First-principles data

Task: estimate the LMBJ result for Mg4S3O5 (R3).
Answer: conduction-band effective mass 1.66 m₀

Q: What does hybrid DFT (HSE06) give for Na5H3F2 (C2/m)?
A: The conduction-band effective mass is 0.69 m₀.

Task: estimate the DFT (PBEsol) result for Ba2AgCuTe2F2 (P-4m2, No. 115).
Answer: conduction-band effective mass 0.33 m₀

Task: estimate the AK13 result for Zn6TaV3O16 (Cm, No. 8) (remark: doubtful).
Answer: conduction-band effective mass 4.56 m₀

Task: estimate the DFT (PBEsol) result for In2GaAl3P6 (P3m1).
Answer: conduction-band effective mass 0.16 m₀

Task: estimate the HSE06+D3(BJ) result for Hf3S5Se (R3, No. 146).
Answer: conduction-band effective mass 0.55 m₀

Task: estimate the LMBJ result for Ca2SCl2 (R-3m, No. 166).
Answer: conduction-band effective mass 1.02 m₀

Q: What does DFT (PBEsol) give for SrAu2O2 (I41/amd, No. 141)?
A: The conduction-band effective mass is 0.11 m₀.

Q: What does DFT (r2SCAN) give for Tl2HSI (P4mm)?
A: The conduction-band effective mass is 0.37 m₀.

Q: What does r2SCAN+D3(BJ) give for ZrSn2S5Se (P3m1, No. 156)?
A: The conduction-band effective mass is 0.64 m₀.

Q: What does r2SCAN+rVV10 give for Tl6MoO12 (R-3, No. 148)?
A: The conduction-band effective mass is 0.18 m₀.

Q: What does DFT (LDA) give for scandium tantalate (ScTaO4) (I41md, No. 109)?
A: The conduction-band effective mass is 0.84 m₀.

Q: What does DFT (PBEsol) give for ZnIn2SnO6 (R-3, No. 148)?
A: The conduction-band effective mass is 0.18 m₀.

Task: estimate the TASK result for Zn2SbBr (P-4m2, No. 115).
Answer: conduction-band effective mass 0.25 m₀

Q: What does DFT (r2SCAN) give for KAg2Cl3 (Immm)?
A: The conduction-band effective mass is 0.38 m₀.

Task: estimate the DFT (PBEsol) result for CuNbF6 (Fm-3m, No. 225).
Answer: conduction-band effective mass 3.45 m₀